Computed values

At the LAK ΔSCF on r2SCAN geometries level, a Ga atom (neighbours O at 1.87, 1.87, 1.97 and 2.01 Å; H at 1.69 Å; nearest metal Ga at 3.19 Å; 1.69 Å from the defect) at an O vacancy with one H 4.2 Å away (charge -1; as H on metal; the missing O was bonded to 2 In and 2 Ga; the metals nearest to the vacant site are In at 1.6 Å, Zn at 1.8 Å, Ga at 1.9 Å, Ga at 3.1 Å and Ga at 3.6 Å) in amorphous In-Ga-Zn oxide (In:Ga:Zn = 2:3:1) (remark: not checked against measurements; a learned potential made the glass; it may ionize in a larger cell; metals trap two of the electrons, and in HSE06 such forms are almost never as stable as charge +1; without the cell's charged background, about 0.2 eV higher per unit of positive charge) shows a core-level Ga 2p binding-energy shift (relative to its element's mean in the defect-free film) of -0.75 eV.